Within LDA, hexagonal NbVNi6 in P-6m2, #187 (remark: doubtful: it includes the strain energy of another functional's geometry) is found to have an energy of mixing from VNi3 and NbNi3 in the P63/mmc structure of 16.01 meV/atom.